Calculated properties

| Crystal | Space group | System | Method | Lowest ω$_{opt}$(Γ) (< 0 if imaginary) [cm⁻¹] |
|---|---|---|---|---|
| TiGe | Imm2, No. 44 | on the lattice of SnGe | DFT-PBEsol | -60.19 |
| SrHgIn$_{2}$Ge | I4mm, No. 107 | -2.4% biaxial strain in the (110) plane, other dimensions held | DFT-HSE06 | -26.52 |
| W2Nb2Si3Ge | Pm | - | PET-OMAD-S (machine-learned potential) | 81.12 |
| wurtzite BN | - | +2.25% shear strain between [1-100] and [11-20] | DFT (LDA) | 476.8 |
| BaPdGe$_{3}$ | I4mm, No. 107 | -1% uniaxial strain along [110] | SevenNet-l3i5 (machine-learned potential) | 61.96 |
| TaRu$_{3}$Ge$_{2}$ | P4/mmm, No. 123 | +0.8% uniaxial strain along [001] | DFT-r2SCAN | 79.37 |
| Sr$_{6}$Ca$_{2}$N$_{4}$Se | R3m, No. 160 | +1.6% biaxial strain in the (0001) plane, other dimensions held | DFT-r2SCAN | 61.90 |
| ordered Cs$_{0.5}$Rb$_{1.5}$KAs | P3m1, No. 156 | at 1 GPa | PET-OMAD-S (machine-learned potential) | 40.10 |